First-principles data

According to DFT (r2SCAN), substitutional vanadium on the strontium site in tetragonal perovskite strontium hafnate (1 in 8) (remark: doubtful: the cell's symmetry or starting geometry may have kept it from a lower structure) has a substitution energy of 4.73 eV.
According to DFT (PBEsol), a neutral vacant cobalt site in cubic Co₄HfSc (space group F4̄3m, cubic) (24-atom cell) has a density of states within about 0.4 eV of the Fermi level of 1.211 states/eV per atom, a spin polarisation near the Fermi level of -25.35 %, a net spin moment of the cell of 8.184 μB and a largest spin moment on one atom of 0.690 μB.
At the DFT (PBEsol) level, substitutional bismuth on the germanium site in a sheet of Ge₂AlTaO₆ (1 in 6) shows a net spin moment of the cell of 1 μB and a largest spin moment on one atom of 0.179 μB.
At the DFT (r2SCAN) level, a neutral vacant gallium site in tetragonal GaZr₄Sb (space group P4/mcc, tetragonal) (24-atom cell) shows a mean outward shift of the defect site's first shell of neighbours of -0.005 Å and a largest shift of a host atom of 0.076 Å.
At the r2SCAN+SOC level, substitutional hafnium on the indium site in damiaoite (In₂Pt) (1 in 16) (remark: doubtful) shows a substitution energy of -0.63 eV.
At the DFT (r2SCAN) level, a neutral vacant phosphorus site (site 4 of 6) in orthorhombic Ga₅In₃P₈ (space group Pmm2, orthorhombic) (32-atom cell, from the pure elements) shows a formation energy of 3.63 eV.
At the DFT (PBEsol) level, the (100) orthorhombic Ir₂Si surface (space group Pnma, orthorhombic) (13.1 Å film) shows a work function of 5.01 eV.
According to DFT (PBEsol), the (101̄0) hexagonal Sn₃NiRu₂Sc₃ surface (space group P6̄2m, hexagonal) (6.4 Å film) has a surface energy of 1.74 J/m2.